We ran DFT-LDA on Sn2Pb2SeS2Te (Amm2, no. 38) (remark: doubtful: it includes the strain energy of another functional's geometry) and found that its enthalpy of mixing ΔH_mix from the Amm2 end members Pb2Sn2S3Te and Pb2Sn2Se3Te is 4.984 meV per atom.